rev-vdW-DF2 run on CH3Cl* on Mo(321) (remark: this method missed its lab check on binding energies) finished: Gibbs free energy change on adsorption (harmonic) at 200 °C and 10 Pa = 0.22 eV, Gibbs free energy change on adsorption (harmonic) at 300 °C and 10 Pa = 0.44 eV, Gibbs free energy change on adsorption (harmonic) at 400 °C and 10 Pa = 0.65 eV
r2SCAN+rVV10//rev-vdW-DF2 run on AlF* on Ir(111) (remark: the same calculation in rev-vdW-DF2 missed its lab check on binding energies) finished: Gibbs free energy change on adsorption (harmonic) at 200 °C and 10 Pa = -2.83 eV, Gibbs free energy change on adsorption (harmonic) at 300 °C and 10 Pa = -2.60 eV, Gibbs free energy change on adsorption (harmonic) at 400 °C and 10 Pa = -2.36 eV
r2SCAN+rVV10//rev-vdW-DF2 run on CH3CH2NHCH3* on Ru(10-15) (remark: the same calculation in rev-vdW-DF2 missed its lab check on binding energies) finished: Gibbs free energy change on adsorption (harmonic) at 200 °C and 10 Pa = -0.75 eV, Gibbs free energy change on adsorption (harmonic) at 300 °C and 10 Pa = -0.49 eV, Gibbs free energy change on adsorption (harmonic) at 400 °C and 10 Pa = -0.23 eV
r2SCAN+rVV10//rev-vdW-DF2 run on atomic Br adsorbed on Si-terminated C54-TiSi2(111) (remark: the same calculation in rev-vdW-DF2 missed its lab check on binding energies) finished: Gibbs free energy change on adsorption (harmonic) at 200 °C and 10 Pa = -1.93 eV, Gibbs free energy change on adsorption (harmonic) at 300 °C and 10 Pa = -1.73 eV, Gibbs free energy change on adsorption (harmonic) at 400 °C and 10 Pa = -1.53 eV
rev-vdW-DF2 run on Mo(CO)6/MoSi2(10-11) (hexagonal phase, Si termination) (remark: this method missed its lab check on binding energies) finished: Gibbs free energy change on adsorption (harmonic) at 200 °C and 10 Pa = 0.85 eV, Gibbs free energy change on adsorption (harmonic) at 300 °C and 10 Pa = 1.10 eV, Gibbs free energy change on adsorption (harmonic) at 400 °C and 10 Pa = 1.34 eV